CsTlK2I4 (P2/m) | HSE06 | mean distance from the Tl site to its 6 nearest neighbours: 3.652 Å
Li5TlO4 (No. 10) | HSE06 | mean distance from the Tl site to its 6 nearest neighbours: 2.302 Å